{"compound": "amorphous SiO2 with 4.1 OH per nm²", "system": "C atom (in a molecule with no bond to the surface; bonded to H, 2 C and Co; one of 5 alike) of intact adsorbed CoCp(CO)2, coverage 0.69 per nm²", "method": "HSE06 ΔSCF on r²SCAN+rVV10 geometries", "remark": "not checked against measurements; one small patch, and a learned potential made the glass; the surface is metastable, as it has a lower form", "core-level C 1s binding-energy shift (relative to C bonded to H, 2 C and Co in gaseous CoCp(CO)2) [eV]": -0.54}